1. dangling bond of N3≡Ga• type near the Si<sub>3</sub>N<sub>4</sub> interface with both polar faces of GaN, 0.6 Å into the GaN from interface 1, the Ga face, (0001), of GaN against Si3N4, total charge 0, reaction: Ga• + HF → Ga-F + H: HSE06 (remark: one path at one site in one model; the released atom ends up bonded, not free; an end point may not be fully relaxed; more than one step, with one saddle converged; not checked against measurements) energy of the transition state relative to the neutral dangling bond alone and HF in the gas 0.89 eV